Computed values

According to HSE06-D3(BJ)//r²SCAN+rVV10, the etch step *Ga + *OH + HF(g) + H2O(g) → *Ga-F + H2O(g) + H2O(g) (HF turning OH into H2O, with H2O as the proton's relay) on GaN(10-10) passivated with a single OH on every outermost Ga and a single H on every outermost N (0.99 nm² cell) (remark: not checked against measurements) has an activation energy from the adsorbed state of 0.35 eV, a transition-state energy relative to the separated reactants of -0.89 eV, an energy barrier for the back reaction from the adsorbed product complex of 0.27 eV and an overall E_a (max. rise from any state to a later one, incl. desorption) of 1.04 eV. According to r²SCAN+rVV10, a parallel bilayer of BN with its upper layer shifted 5/12 of the cell's long diagonal from Ab Ab stacking (at -4% biaxial strain, sites lettered from the bottom, anions in capitals, Ab Bc is at 1/3) (remark: not checked against measurements) has an energy relative to Ab Bc stacking of 2.10 meV per unit cell, a vdW gap d_vdW (atomic plane to atomic plane) of 3.299 Å and a ΔV (top vacuum − bottom vacuum) of 65.2 mV. At the r²SCAN level, a Ga atom (bonded to 6 O; 3.67 Å from the defect) at an O vacancy holding one H (charge -1; as H on metal; the missing O was bonded to 1 In, 1 Ga and 2 Zn; nearest metals Zn at 1.9 Å, Zn at 1.9 Å, In at 2.5 Å, Ga at 2.9 Å and In at 3.4 Å) in amorphous multicomponent oxide with In, Ga and Zn cations in a mole ratio of 1:1:2 (remark: such values missed their lab check; a learned potential made the glass; it may ionize in a larger cell; metals trap two of the electrons, and in HSE06 such forms are almost never as stable as charge +1; includes a lasting rearrangement of the glass) shows a NQCC C_Q for Ga-71 of 18.1 MHz and a η_Q of 0.10. According to r²SCAN+rVV10, the reaction AlMe2* → AlMe* + Me* (further dissociation; following AlMe3 → AlMe2* + Me*; the grafted Al is bonded to two O of the surface) on bare amorphous InGaZnO4 (1.16 nm² cell) (remark: one patch of a glass that a learned potential made) has a zero-point energy difference between transition state and initial state of -0.03 eV and a ZPE correction to the reaction energy of 0.00 eV.